When the reaction Ti(CH3CH(CH3)O)4(NH2)* → Ti(CH3CH(CH3)O)3(NH2)* + CH3CH(CH3)O* on N/Ti-terminated TiN(100) is calculated with optB88-vdW//rev-vdW-DF2 (remark: the same calculation in rev-vdW-DF2 missed its lab check), the activation energy (E_a) relative to the adsorbed reactant state is 1.31 eV.
When N–O bond scission of NO* to N* + O* over the Co/Si termination of CoSi(100) is calculated with optB88-vdW//rev-vdW-DF2 (remark: the same calculation in rev-vdW-DF2 missed its lab check), the activation energy (E_a) relative to the adsorbed reactant state is 0.87 eV.
When the loss of one H atom from adsorbed HCOOH to the Co(0001) surface, leaving HCOO* and H* is calculated with rev-vdW-DF2 (remark: this method missed its lab check), the activation energy (E_a) relative to the adsorbed reactant state is 0.36 eV and the transition-state energy relative to the gas-phase reactant is -0.29 eV.
We ran r²SCAN+rVV10//rev-vdW-DF2 on the elementary step Ru(cyclo[CCHCHCHCH])(CH3)(CO)2(ads) → Ru(CH3)(CO)2(ads) + cyclo[CCHCHCHCH](ads) on the Ru(0001) surface (remark: the same calculation in rev-vdW-DF2 missed its lab check) and found that its activation energy (E_a) relative to the adsorbed reactant state is 1.03 eV.
When the surface reaction Rh(CH2CHCH2)(CO)2* → Rh(CH2CHCH)(CO)2* + H* on the Si-terminated MnP-type RhSi(011) surface (axes b < a < c) is calculated with optB88-vdW//rev-vdW-DF2 (remark: the same calculation in rev-vdW-DF2 missed its lab check; a lower path, on which other bonds change too, may exist), the activation energy (E_a) relative to the adsorbed reactant state is 1.40 eV and the transition-state energy relative to the gas-phase reactant is -1.33 eV.
We ran r²SCAN+rVV10//rev-vdW-DF2 on the elementary step SiH2I2* → SiH2I* + I* over the silicon-terminated (021) facet of C49-phase TiSi2 (axis convention a < c < b) (remark: the same calculation in rev-vdW-DF2 missed its lab check; it probably has a faster way to split; the saddle is mainly another motion than the bond's breaking; further bonds break past the saddle) and found that its activation energy (E_a) relative to the adsorbed reactant state is 0.05 eV and its transition-state energy relative to the gas-phase reactant is -0.44 eV.
When the dissociation of adsorbed CH3CH2OH into adsorbed CH3CHOH and H on Cl-precovered Rh(111) (6.0 Cl atoms per nm²) (supercell area of 1.01 nm²) is calculated with optB88-vdW//rev-vdW-DF2 (remark: the same calculation in rev-vdW-DF2 missed its lab check on clean surfaces' barriers), the activation energy (E_a) relative to the adsorbed reactant state is 0.89 eV, the activation barrier for the back reaction starting from separately adsorbed products is 0.55 eV and the ΔE_TS relative to the clean surface (gas-phase reference for both) is -0.02 eV.
When hydrogen transfer from adsorbed (CH3)3CNH to the Si-terminated (10-11) surface of hexagonal MoSi2 to form adsorbed (CH3)3CN is calculated with RPBE//rev-vdW-DF2, the activation energy (E_a) relative to the adsorbed reactant state is 0.93 eV.
When the elementary step Al(C2H5)3* → Al(C2H5)2* + C2H5* on θ-CuAl2(001) with Al termination is calculated with RPBE//rev-vdW-DF2 (remark: the saddle has no imaginary mode on a rigid slab), the activation energy (E_a) relative to the adsorbed reactant state is 0.27 eV and the transition-state energy relative to the gas-phase reactant is 0.25 eV.
We ran rev-vdW-DF2 on the reaction BO* → B* + O* on Si-terminated TaSi2(10-12) (remark: this method missed its lab check) and found that its activation energy (E_a) relative to the adsorbed reactant state is 0.72 eV.
When the reaction WI4* → WI3* + I* on Si-terminated tetragonal WSi2(112) is calculated with optB88-vdW//rev-vdW-DF2 (remark: the same calculation in rev-vdW-DF2 missed its lab check; the surface itself rearranges), the activation energy (E_a) relative to the adsorbed reactant state is 0.04 eV.
We ran RPBE//rev-vdW-DF2 on the reaction MoO2F2* → MoO2F* + F* on Mo(110) (remark: the saddle has no imaginary mode on a rigid slab; it probably has a faster way to split) and found that its activation energy (E_a) relative to the adsorbed reactant state is 0.48 eV and its transition-state energy relative to the gas-phase reactant is -2.03 eV.
We ran r²SCAN+rVV10//rev-vdW-DF2 on the reaction CoH(tmeda)Cl* → Co(tmeda)Cl* + H* on Al/Co-terminated CoAl(110) (tmeda: tetramethylethylenediamine) (remark: the same calculation in rev-vdW-DF2 missed its lab check; the energy of spin polarization is rev-vdW-DF2's; the program warned about an electronic state; may be too high, as its change with spin is borrowed; the slab's lower magnetic state isn't used) and found that its activation energy (E_a) relative to the adsorbed reactant state is 0.25 eV.
When the reaction HCO* → CH* + O* on Ir(111) is calculated with r²SCAN+rVV10//rev-vdW-DF2 (remark: the same calculation in rev-vdW-DF2 missed its lab check), the activation energy (E_a) relative to the adsorbed reactant state is 1.48 eV.
When SiH3CH2CHCH2* → CH2CHCH2* + SiH3* on Ni-terminated δ-Ni2Si(100) (lattice parameters b < a < c) is calculated with RPBE//rev-vdW-DF2 (remark: the barrier may be too low, as DFT didn't follow the whole path; it probably has a faster way to split), the activation energy (E_a) relative to the adsorbed reactant state is 1.35 eV and the transition-state energy relative to the gas-phase reactant is -0.28 eV.
When the reaction Co(Cp)* → Co* + (Cp)* on Si-terminated CoSi2(111) is calculated with r²SCAN+rVV10//rev-vdW-DF2 (remark: the same calculation in rev-vdW-DF2 missed its lab check), the activation energy (E_a) relative to the adsorbed reactant state is 1.45 eV.